Simulation summary

Within r²SCAN+rVV10, PbS(110) (Fm-3m) on PbTiO3(210) (P4mm), fit 3 is found to have a shortest distance across of 2.27 Å and an interface dipole of -0.260 eV.

Fm-3m TiN(100) on Fm-3m CdF2(110), fit 2 was studied in r²SCAN+rVV10, where its shortest distance across equals 2.00 Å and its interface dipole equals -0.920 eV.

InGaSb2(001) (P-4m2) [zincblende (100)] on Si(100) (Fd-3m), fit 2 was studied in r²SCAN+rVV10, where its shortest distance across equals 2.38 Å and its interface dipole equals -0.558 eV.

SrMg(110) (Pm-3m) on ZnTe(110) (F-43m) was studied in r²SCAN+rVV10, where its shortest distance across equals 2.89 Å and its interface dipole equals -1.47 eV.